Simulation summary

Formula; Symmetry; Method; Result
SrScCmO4; Cmc21; DFT (r2SCAN); "electron occupation of the 3d subshell per scandium atom 1.3; occupied Sc 3d band center relative to the valence band maximum -2.44 eV; Cm 6d orbital occupancy per atom 1.2; centroid of the occupied Cm 6d PDOS (VBM set to zero) -2.31 eV; Cm 5f orbital occupancy per atom 7.1; centroid of the occupied Cm 5f PDOS (VBM set to zero) -1.02 eV"
Ca2Te3O8; P-1, #2; DFT (r2SCAN); "electron occupation of the 5s subshell per tellurium atom 1.3; occupied Te 5s band center relative to the valence band maximum -8.04 eV; electron occupation of the 5p subshell per tellurium atom 2.0; occupied Te 5p band center relative to the valence band maximum -4.11 eV; electron occupation of the 2p subshell per oxygen atom 5.1; occupied O 2p band center relative to the valence band maximum -2.41 eV"
PdRh2S4; Fd-3m, #227; DFT (r2SCAN); "electron occupation of the 4d subshell per palladium atom 8.9; centre of gravity of the occupied Pd 4d states with respect to the Fermi energy -2.93 eV; electron occupation of the 4d subshell per rhodium atom 7.8; centre of gravity of the occupied Rh 4d states with respect to the Fermi energy -2.94 eV; electron occupation of the 3p subshell per sulfur atom 4.4; centre of gravity of the occupied S 3p states with respect to the Fermi energy -4.23 eV"
Mn2Rh4GaAl; P4/mmm, #123; DFT (r2SCAN); "electron occupation of the 4p subshell per gallium atom 2.3; centre of gravity of the occupied Ga 4p states with respect to the Fermi energy -3.89 eV; electron occupation of the 3p subshell per aluminum atom 2.2; centre of gravity of the occupied Al 3p states with respect to the Fermi energy -3.83 eV"
Y4Ga2C; I4/mmm, #139; DFT (r2SCAN); "electron occupation of the 4d subshell per yttrium atom 1.9; electron occupation of the 4s subshell per gallium atom 1.2; centre of gravity of the occupied Ga 4s states with respect to the Fermi energy -6.31 eV; electron occupation of the 4p subshell per gallium atom 2.5; centre of gravity of the occupied Ga 4p states with respect to the Fermi energy -1.60 eV; electron occupation of the 2p subshell per carbon atom 3.3"
SrCu2O3; Cmmm, #65; DFT (r2SCAN); "electron occupation of the 3d subshell per copper atom 9.2; occupied Cu 3d band center relative to the valence band maximum -2.62 eV; electron occupation of the 2p subshell per oxygen atom 5.2; occupied O 2p band center relative to the valence band maximum -3.29 eV"
RbLiCoCl4; P21/m, #11; r2SCAN+U+rVV10; "electron occupation of the 4p subshell per rubidium atom 6.0; occupied Rb 4p band center relative to the valence band maximum -9.11 eV; electron occupation of the 3d subshell per cobalt atom 7.2; occupied Co 3d band center relative to the valence band maximum -2.87 eV; electron occupation of the 3p subshell per chlorine atom 5.7; occupied Cl 3p band center relative to the valence band maximum -1.80 eV"
Sc3SbO7; C2221; DFT (r2SCAN); "electron occupation of the 3d subshell per scandium atom 1.1; occupied Sc 3d band center relative to the valence band maximum -2.58 eV; electron occupation of the 5s subshell per antimony atom 0.6; occupied Sb 5s band center relative to the valence band maximum -8.24 eV; electron occupation of the 5p subshell per antimony atom 1.0; occupied Sb 5p band center relative to the valence band maximum -5.09 eV"
Pt12In3Ge; P4/mmm, #123; DFT (r2SCAN); "electron occupation of the 4s subshell per germanium atom 1.6; centre of gravity of the occupied Ge 4s states with respect to the Fermi energy -8.72 eV; electron occupation of the 4p subshell per germanium atom 2.5; centre of gravity of the occupied Ge 4p states with respect to the Fermi energy -5.35 eV"
Sc3Ag2; P4/mmm; DFT (r2SCAN); "electron occupation of the 3d subshell per scandium atom 1.8; centre of gravity of the occupied Sc 3d states with respect to the Fermi energy -1.33 eV; electron occupation of the 4d subshell per silver atom 9.7; centre of gravity of the occupied Ag 4d states with respect to the Fermi energy -5.35 eV"
YNi2In4; Pnma, #62; DFT (r2SCAN); "electron occupation of the 5p subshell per indium atom 2.2; centre of gravity of the occupied In 5p states with respect to the Fermi energy -3.24 eV"
Ti3NiIr2InAl2; Amm2, #38; DFT (r2SCAN); "electron occupation of the 5s subshell per indium atom 1.1; centre of gravity of the occupied In 5s states with respect to the Fermi energy -6.61 eV; electron occupation of the 5p subshell per indium atom 2.5; centre of gravity of the occupied In 5p states with respect to the Fermi energy -3.44 eV; electron occupation of the 3p subshell per aluminum atom 2.4; centre of gravity of the occupied Al 3p states with respect to the Fermi energy -3.47 eV"